With DFT-r2SCAN, we obtain for B₂NP (P4̄m2) (+2% uniaxial deformation along [001], cell otherwise fixed) a computed energy gap of 0.78 eV.

Calculations on In2AlN3 (P-3m1) (+0.8% biaxial strain in the (0001) plane) with DFT-PBEsol yield a computed energy gap of 1.05 eV.

With DFT-HSE06, we obtain for AlAs₅Ga₂La₂ (I4̄m2) a computed energy gap of 0.46 eV.

Calculations on anatase titania (I4₁/amd) (under +1.5% shear between [001] and [100]) with r2SCAN+D3(BJ)-ATM yield a computed energy gap of 2.52 eV. As measured, unstrained TiO2 (anatase, I41/amd) has a band gap of 3.2 eV.